DFT results

* Mg2ScTa3N6 (magnesium scandium tantalum nitride) (C2/m): r2SCAN intensity reflection coefficient at 450 nm 24 %, intensity reflection coefficient at 550 nm 48 %, intensity reflection coefficient at 633 nm 56 %, intensity reflection coefficient at 650 nm 57 %
* NbVPt2 (P4/mmm): r2SCAN intensity reflection coefficient at 450 nm 55 %, intensity reflection coefficient at 550 nm 63 %, intensity reflection coefficient at 633 nm 64 %, intensity reflection coefficient at 650 nm 64 %
* Zr2Ru5B2P (P4/mbm): r2SCAN intensity reflection coefficient at 450 nm 50 %, intensity reflection coefficient at 550 nm 52 %, intensity reflection coefficient at 633 nm 52 %, intensity reflection coefficient at 650 nm 52 %
* TiNbNi (Ima2): r2SCAN intensity reflection coefficient at 450 nm 55 %, intensity reflection coefficient at 550 nm 60 %, intensity reflection coefficient at 633 nm 66 %, intensity reflection coefficient at 650 nm 66 %
* Sc8Au2C3N3 (P-3m1): r2SCAN intensity reflection coefficient at 450 nm 35 %, intensity reflection coefficient at 550 nm 47 %, intensity reflection coefficient at 633 nm 52 %, intensity reflection coefficient at 650 nm 51 %
* intermetallic Sr2Pt2In3 (C2/m): r2SCAN intensity reflection coefficient at 450 nm 50 %, intensity reflection coefficient at 550 nm 54 %, intensity reflection coefficient at 633 nm 57 %, intensity reflection coefficient at 650 nm 57 %
* MoIr2Ge3 (molybdenum iridium germanide) (Pmc21): r2SCAN intensity reflection coefficient at 450 nm 42 %, intensity reflection coefficient at 550 nm 44 %, intensity reflection coefficient at 633 nm 46 %, intensity reflection coefficient at 650 nm 47 %
* EuGe (europium germanide) (Cmcm): r2SCAN intensity reflection coefficient at 450 nm 41 %, intensity reflection coefficient at 550 nm 37 %, intensity reflection coefficient at 633 nm 35 %, intensity reflection coefficient at 650 nm 35 %
* intermetallic MgAgAuGa (F-43m): r2SCAN intensity reflection coefficient at 450 nm 70 %, intensity reflection coefficient at 550 nm 65 %, intensity reflection coefficient at 633 nm 61 %, intensity reflection coefficient at 650 nm 60 %
* intermetallic Zr2Cu2Zn15 (R-3m): r2SCAN intensity reflection coefficient at 450 nm 48 %, intensity reflection coefficient at 550 nm 49 %, intensity reflection coefficient at 633 nm 53 %, intensity reflection coefficient at 650 nm 54 %
* intermetallic Zr5CuBi3 (P63/mcm): r2SCAN intensity reflection coefficient at 450 nm 45 %, intensity reflection coefficient at 550 nm 50 %, intensity reflection coefficient at 633 nm 50 %, intensity reflection coefficient at 650 nm 51 %
* Sc6CO2N3 (C2/m): r2SCAN intensity reflection coefficient at 450 nm 25 %, intensity reflection coefficient at 550 nm 23 %, intensity reflection coefficient at 633 nm 18 %, intensity reflection coefficient at 650 nm 17 %